Formula & Space group & System & Theory & Remark & Result \\
\hline
Ca3MnGa3Ge2 & - & (10-10) film, about 12 Å thick (on the ordered crystal's own axes) & DFT-HSE06 & - & mean density of states in a window of roughly ±0.2 eV centred on EF 0.293 states/eV per atom; spin polarization P close to the Fermi level -14.32 %; highest spin magnetic moment among all atomic sites 4.185 Bohr magnetons \\
Al2 Cu4 Zn3(10-10) slab & No. 164 & slab thickness = 3.6 Å & DFT-r2SCAN & - & average distance from each atom to its closest neighbor 2.449 Å; film thickness t from the outermost nuclear positions 2.345 Å; minimum distance between any two atoms 2.369 Å \\
In3 Mg1 Rh1 Sc1 & No. 51 & - & DFT-HSE06 & - & mean density of states in a window of roughly ±0.4 eV centred on EF 0.224 states/eV per atom \\
Co1 Rh4 & No. 87 & - & r²SCAN+rVV10 & - & mean density of states in a window of roughly ±0.2 eV centred on EF 1.224 states/eV per atom; spin polarization P close to the Fermi level -1.13 %; highest spin magnetic moment among all atomic sites 2.242 Bohr magnetons \\
Te5 Ti3 & No. 2 & neutral tellurium vacancy (V_Te) (site 3 of 5), Te-rich environment, 32 atoms per supercell & BEEF-vdW & doubtful: it includes the strain energy of another functional's geometry & formation energy 2.65 eV \\
Au3 Bi2 Mg8(010) slab & No. 65 & slab thickness = 21.9 Å & SevenNet-l3i5 (machine-learned potential) & - & surface energy γ 0.31 J/m2 \\
B2 VRu & No. 221 & substitutional rhodium impurity at the vanadium site (Rh_V), substituted fraction x = 1/16 & DFT-r2SCAN & - & substitution energy E_sub -0.22 eV \\
Ga2 In2 S3 Se1 & No. 160 & neutral indium vacancy (V_In) (site 2 of 2), simulation box of 32 atoms & r²SCAN+D4 & doubtful: the moment doesn't fit the electron count, so bands are partly filled on this k-mesh & total magnetization of the cell 0.895 Bohr magnetons; highest spin magnetic moment among all atomic sites 0.205 Bohr magnetons \\
Sr2AgGeSi2 & Fmmm & C substituting for Si, 1 in 8 & vdW-DF3-opt1 & - & mean density of states in a window of roughly ±0.4 eV centred on EF 0.249 states/eV per atom \\
nickel dicyanamide & No. 136 & substitutional gallium impurity at the nickel site (Ga_Ni), substituted fraction x = 1/4 & DFT-r2SCAN & - & a 6.685 Å; c-axis length 7.301 Å; average of the 6 shortest interatomic distances from the doping site 2.032 Å; per-atom volume change ΔV/V0 1.004 % \\
Al1 In3 P2 Sb2 & No. 38 & - & r²SCAN+rVV10 & - & calculated widest band gap in the vicinity of the Fermi level 0.410 eV; calculated HOMO-LUMO gap 0.410 eV \\
Cs2 I6 Th1(0001) slab & No. 164 & slab thickness = 20.5 Å & DFT-HSE06 & - & surface energy γ 0.02 J/m2 \\
LiFeSn2O6 & C2/c & - & DFT-PBEsol & not the ground state; doubtful & directionally averaged hole effective mass (harmonic mean) 4.186 m_0 \\
Ir1 La8 Pt5 & No. 82 & neutral lanthanum vacancy (V_La) (next to 3 Pt), simulation box of 28 atoms & HISS & - & mean density of states in a window of roughly ±0.4 eV centred on EF 0.570 states/eV per atom \\
Al1 Au1 Ni1 Zr1(10-10) slab & No. 164 & slab thickness = 7.4 Å & r²SCAN+SOC & - & calculated bandgap 0.00 eV \\
Ru1 Zr4 & No. 87 & - & DFT-PBEsol & - & mean density of states in a window of roughly ±0.2 eV centred on EF 1.083 states/eV per atom; G_VRH 48.81 GPa; Young's modulus (Voigt–Reuss–Hill average) 128.9 GPa; C11 177.6 GPa; C12 93.93 GPa; C13 80.90 GPa \\
Ge4 Ni1 Pt5(010) slab & No. 38 & slab thickness = 3.5 Å & MACE-MPA-0 (machine-learned potential) & - & surface energy γ 0.75 J/m2 \\
LiH2N & - & Ni substituting for Li in a sheet, 25% Ni & HSE12s & doubtful & electron affinity 1.53 eV \\
PtAlIn3Ga & I212121 & - & DFT-r2SCAN & - & polycrystalline transverse sound velocity 1.760 km/s; Debye characteristic temperature from elastic data 211.2 K \\
As4 Ga3 In3 P2 & No. 1 & substitutional selenium impurity at the arsenic site (Se_As) (site 3 of 4), substituted fraction x = 1/8 & DFT-r2SCAN & doubtful & substitution energy E_sub 0.04 eV \\
Cu1 S3 Sc1 Sn1(110) slab & No. 36 & slab thickness = 7.2 Å & DFT-HSE06 & - & calculated bandgap 2.12 eV \\
Co2 Fe1 Ga1 & No. 123 & neutral gallium vacancy (V_Ga), 32-atom simulation cell, with respect to the elemental phases & mBEEF & doubtful: it includes the strain energy of another functional's geometry & formation energy 3.86 eV \\
As1 Cs1 H1(010) slab & No. 12 & slab thickness = 5.6 Å & DFT-HSE06 & - & film thickness t from the outermost nuclear positions 3.921 Å; minimum distance between any two atoms 1.552 Å \\
Sn2 Sr1 Te3 & No. 26 & neutral antisite tellurium on the tin sublattice (Te_Sn) (6-fold site), 24-atom simulation cell, with respect to the elemental phases & DFT-PBEsol & doubtful & formation energy 1.39 eV \\